Calculated properties

Within PET-MAD corrected by r²SCAN, by classical dynamics, monoclinic Na3BaLaO4 (space group Cm) (element: Na, temperature: 600, vacancies: 2) is found to have a log₁₀ σ_Na (ionic, 600 K, 2% of Na sites vacant, value or upper limit) of -1.31 log₁₀ of S/cm.
orthorhombic Na2ZnO2 (space group Pbcn) (element: Na, temperature: 600, vacancies: 2) was studied in PET-MAD corrected by r²SCAN, by classical dynamics, where its log₁₀ σ_Na (ionic, 600 K, 2% of Na sites vacant, value or upper limit) equals -0.28 log₁₀ of S/cm and its activation energy for Na diffusion with 2% Na vacancies from MD with a DFT-corrected potential equals 0.19 eV.